DFT results

| Formula | Symmetry | System | Theory | Remark | Result |
|---|---|---|---|---|---|
| BeZnS2 | P3m1 | +3% uniaxial strain along [0001], other dimensions held | PET-OMAD-S (machine-learned potential) | - | ΔE vs. the undeformed cell 8.488 meV atom⁻¹; uniaxial stress σ (positive in tension) 5.264 GPa |
| D022 TiAl3 | I4/mmm | +2% uniaxial strain along [110], other dimensions held | EAM (force field) | doubtful: it relaxed to a cell whose proportions differ from the given one's by over 8% | ΔE vs. the undeformed cell 3.852 meV atom⁻¹; uniaxial stress σ (positive in tension) 3.505 GPa |
| AlTi₂N | No. 194 | (0001) biaxial strain, ε = +0.5% | CHGNet 0.3.0 (machine-learned potential) | - | ΔE vs. the undeformed cell 0.393 meV atom⁻¹; mean in-plane stress (negative in compression) 0.819 GPa |
| w-boron nitride | - | (112̄0) biaxial strain, ε = +0.8% | PET-OMat-S (machine-learned potential) | - | ΔE vs. the undeformed cell 2.295 meV atom⁻¹; mean in-plane stress (negative in compression) 7.549 GPa |
| Al₃NP₂ | No. 156 | (112̄0) biaxial strain, ε = -1.6% | GGA-PBEsol | - | ΔE vs. the undeformed cell 5.813 meV atom⁻¹; mean in-plane stress (negative in compression) -3.463 GPa |
| zinc-blende CdSe | F-43m | +1.6% biaxial strain in the (001) plane, other dimensions held | GGA-PBEsol | - | ΔE vs. the undeformed cell 4.585 meV atom⁻¹; mean in-plane stress (negative in compression) 1.665 GPa |
| silver | No. 225 | [110], [001] shear strain component = +4.5% | r²SCAN | doubtful | ΔE vs. the undeformed cell 2.323 meV atom⁻¹ |
| zinc-blende cadmium telluride | No. 216 | (001) biaxial strain, ε = +3% | Stillinger-Weber (force field) | - | ΔE vs. the undeformed cell 8.562 meV atom⁻¹; mean in-plane stress (negative in compression) 1.290 GPa |
| zinc-blende gallium arsenide | - | uniaxial strain ε = -1% along [110] | WC | - | ΔE vs. the undeformed cell 0.793 meV atom⁻¹; uniaxial stress σ (positive in tension) -1.112 GPa |
| diamond (carbon) | - | under biaxial strain of +2% in the (001) plane, other dimensions fixed | PET-MAD-S 1.6 (machine-learned potential) | - | ΔE vs. the undeformed cell 14.95 meV atom⁻¹; mean in-plane stress (negative in compression) 20.72 GPa |
| barium carbonate | No. 160 | uniaxial strain ε = +4.5% along [0001] | GGA-PBE | - | ΔE vs. the undeformed cell 2.534 meV atom⁻¹; uniaxial stress σ (positive in tension) 1.196 GPa |
| TiSi₃C₄ | No. 115 | (001) biaxial strain, ε = -1% | PET-OMat-S (machine-learned potential) | - | ΔE vs. the undeformed cell 2.491 meV atom⁻¹; mean in-plane stress (negative in compression) -3.617 GPa |
| ordered AlP₀.₅As₀.₅ | No. 115 | (001) biaxial strain, ε = +1.5% | LDA | - | ΔE vs. the undeformed cell 3.581 meV atom⁻¹; mean in-plane stress (negative in compression) 1.782 GPa |
| zinc-blende silicon carbide | - | uniaxial strain ε = +0.8% along [110] | PET-MAD-S 1.6 (machine-learned potential) | - | ΔE vs. the undeformed cell 0.808 meV atom⁻¹; uniaxial stress σ (positive in tension) 3.216 GPa |
| platinum(II) sulfide | No. 131 | uniaxial strain ε = -0.5% along [001] | GFN1-xTB (tight binding) | doubtful: it relaxed to a cell whose proportions differ from the given one's by over 8% | ΔE vs. the undeformed cell 0.104 meV atom⁻¹; uniaxial stress σ (positive in tension) -0.413 GPa |
| antiperovskite Sr₃NSb | - | (111) biaxial strain, ε = +2.4% | PET-OMAD-S+D3(BJ) (machine-learned potential) | - | ΔE vs. the undeformed cell 10.87 meV atom⁻¹; mean in-plane stress (negative in compression) 2.669 GPa |